Relaxed structures from a DFT study of a free-standing (101) film of 2 cation layers cut from tetragonal (P42/nmc) HfO2; indexed on a 3.6 × 3.6 × 5.2 Å cell, bare

They can include metastable forms, forms that only their symmetry keeps from distorting, and reference structures, such as a clean host or a free molecule. Many lattices were held, and may come from another functional. Learned potentials proposed many of the starting structures, and made any amorphous part.

A film (8 Hf and 16 O atoms), relaxed in r2SCAN+rVV10:
24
Lattice="7.1306 0 0 3.5653 6.2695 0 0 0 19" pbc="T T F"
O 10.088 6.106 6.977
O 5.318 4.123 7.188
O 3.45 0.237 7.449
O 9.029 3.515 7.388
Hf 7.148 4.353 7.926
Hf 5.364 0.993 8.093
O 7.058 2.199 8.073
Hf 3.602 4.591 8.061
Hf 1.924 1.571 8.204
O 3.825 2.411 8.729
O 8.767 5.492 9.111
O 4.816 6.072 9.112
O 6.604 4.162 9.859
O 5.591 1.449 10.238
O 1.787 2.132 10.198
O 3.486 4.384 10.387
Hf 3.837 2.372 10.781
Hf 5.275 5.459 10.981
Hf 9.07 5.672 11.095
Hf 7.164 2.655 11.16
O 3.491 0.34 11.385
O 7.281 0.359 11.804
O 5.303 3.465 11.908
O 8.308 4.053 12.023
